With r2SCAN+rVV10, we obtain for TlCaScBr₆ in P3̄1c an average Bader volume per Tl atom of 32.7 Å³, an average Bader volume per Ca atom of 13.7 Å³, an average Bader volume per Sc atom of 10.4 Å³ and an average Bader volume per Br atom of 40.6 Å³.